Calculated properties

tetragonal Ba₂₄O₃₁RuSZr₃ (No. 99) by DFT-r2SCAN => density 5.54 g/cm³, energy above competing phases 86 meV/atom, cohesive energy 5.55 eV/atom